DFT results

At the scalar-relativistic MP2 level, a pair of neutral Al and Te atoms in vacuum (lowest electronic state obtained, classical binary collision, repulsive part of the potential only, energy in the centre-of-mass frame) (remark: not checked against measurements) shows a momentum-transfer cross section at 100 eV of 3.99 Å² and a momentum-transfer cross section at 300 eV of 2.37 Å².